First-principles data

* Ta₃Ti₂C₅ (space group C2/m): PW91 density of states within about 0.4 eV of the Fermi energy 0.299 states/eV per atom
* La₃Al₁₁ (space group C2/m), Sc_La defect (site 2 of 2), 1 in 6: DFT (r2SCAN) density of states within about 0.4 eV of the Fermi energy 0.337 states/eV per atom
* Hf₃ZrTi₂N₆ (space group Pm), S_N defect (site 6 of 6), 1 in 12: DFT (PBE) density of states within about 0.4 eV of the Fermi energy 0.371 states/eV per atom
* Ti₂Pd₃Si₂ (space group R3m), Hf_Ti defect (11-fold site), 1 in 8: DFT (PBEsol) density of states within about 0.4 eV of the Fermi energy 0.442 states/eV per atom
* Ta3C2Si (space group P63/mmc), B substituting for C, 25% B: DFT (PBE) density of states within about 0.4 eV of the Fermi energy 0.384 states/eV per atom
* TiMo (space group Pm3̄m): DFT (r2SCAN) density of states within about 0.4 eV of the Fermi energy 1.484 states/eV per atom
* Ag₃HgLi₁₂ (space group Pm3̄m): PW91 density of states within about 0.4 eV of the Fermi energy 0.373 states/eV per atom
* Ti₂TaAl₅ (space group P4/mmm), neutral V_Al defect (next to 8 Al and 4 Ti), 32-atom cell: DFT (PBEsol) density of states within about 0.4 eV of the Fermi energy 0.594 states/eV per atom